formula & system & method & remark & reaction energy (negative = exothermic) [eV] \\
\hline
dangling bond of Si3≡Si• type near the Si(001)/HfSiO4 interface & 0.5 Å into the Si from interface 2, the lower (001) face of Si against HfSiO4, total charge 0, reaction: Si• + HCl → Si-Cl + H & HISS & one path at one site in one model; the released atom ends up bonded, not free; not checked against measurements & -1.48 \\
V_N defect in the interface region of HfO2 on GaN(0001) & 6.2 Å into the GaN from interface 2, the N face, (000-1), of GaN against HfO2, total charge +2, reaction: H in the N vacancy → the vacancy + H on a nearby anion & r2SCAN & one path at one site in one model; an end point may not be fully relaxed; the products have a lower arrangement; not checked against measurements & 1.40 \\